Simulation summary

crystal	space group	theory	volume [Å³ per atom]
Ga$_6$P$_4$AsSb	Cm	SevenNet-0 (machine-learned potential)	22.4